Calculated properties

Compound	Case	Functional	Remark	Drop in κ_lat at room temperature [%]	Δ(1/κ) at room temperature [m K/kW]
4H-SiC	Ru_{C}, 4H polytype, quasi-cubic C site, charge q = 0, defect density 1 × 10²⁰ cm⁻³, orientation-averaged	PBEsol (partly with r²SCAN force constants) + T-matrix and Boltzmann transport	the same calculation in r2SCAN missed its lab check; from a small supercell, whose images affect the defect strongly	66	4.6